Calculated properties

[Boltzmann transport in two models of scattering (r2SCAN's bands fitted to HSE06's, with spin-orbit coupling)] BiSb3Te6 (space group R3m), temperature: 900, bands: hse06, doping: 19: two-signed Seebeck coefficient S (T = 900 K) = 0.0 uV/K
[Boltzmann transport in two models of scattering (r2SCAN's bands fitted to HSE06's, with spin-orbit coupling)] Bi3InSe6 (space group R3m), temperature: 900, bands: hse06, doping: 19: two-signed Seebeck coefficient S (T = 900 K) = 0.0 uV/K
[Boltzmann transport in two models of scattering (r2SCAN's bands fitted to HSE06's, with spin-orbit coupling)] stannite Cu2HgGeTe4 (space group I-42m), temperature: 900, bands: hse06, doping: 19: two-signed Seebeck coefficient S (T = 900 K) = -75 uV/K
[Boltzmann transport in two models of scattering (r2SCAN's bands fitted to HSE06's, with spin-orbit coupling)] orthorhombic Sr2Si (space group Pnma), temperature: 900, bands: hse06, doping: 20: two-signed Seebeck coefficient S (T = 900 K) = -129 uV/K
[Boltzmann transport in two models of scattering (r2SCAN's bands fitted to HSE06's, with spin-orbit coupling)] CaMg5Sb4 (space group P-3m1), temperature: 900, bands: hse06, doping: 19: two-signed Seebeck coefficient S (T = 900 K) = 89 uV/K